First-principles data

formula, space group, method, result
ReTcTeTi, P4/nmm, DFT (r2SCAN), theoretical density 12.15 g/cm^3; energy above the convex hull of competing phases 468 meV per atom; cohesive energy of the solid 5.21 eV/atom; DOS at the Fermi level 0.23 per eV per atom
Al2Ge2Hf3, Immm, DFT (PBEsol), theoretical density 9.80 g/cm^3; energy above the convex hull of competing phases 145 meV per atom; DOS at the Fermi level 0.32 per eV per atom
O7P2V2, P21/c, r2SCAN+U, theoretical density 3.62 g/cm^3; energy above the convex hull of competing phases 32 meV per atom
LuHfCN, R3m, DFT (r2SCAN), theoretical density 12.20 g/cm^3; cohesive energy of the solid 7.25 eV/atom; DOS at the Fermi level 0.08 per eV per atom